Computed values

Formula	Symmetry	Case	Theory	Work function [eV]
(111)-oriented PdAgAu surface	Cmmm	-	r²SCAN	4.8
(0001)-oriented Mn$_2$SbTe surface	P$\bar{6}$m2	-	r²SCAN	4.7
(112)-oriented ZrNbAl$_6$ surface	P4/mmm	-	r²SCAN	4.0
(110)-oriented Ta$_2$WTc surface	Fm$\bar{3}$m	-	r²SCAN	4.7
Sn7Sb2Te2	R-3m	(0001) surface	GGA-PBEsol	4.0
Fe2VAl	Fm-3m	(110) surface, no spin	r²SCAN	4.8
(221)-oriented AuCu3-type ScIn$_3$ surface	Pm$\bar{3}$m	-	r²SCAN	4.0
Sc3SiSe2	Immm	(150) surface	r²SCAN	3.3
(001)-oriented Al$_3$Si$_2$ surface	Pmma	-	GGA-PBEsol	4.3
(100)-oriented Ta$_2$BeB$_2$ surface	P4/mbm	-	r²SCAN	4.9
(100)-oriented LiNiPdSb surface	P4/nmm	nonmagnetic calculation	r²SCAN	4.1
(010)-oriented PtAu$_3$H$_2$ surface	Cmcm	-	r2SCAN+D4	4.7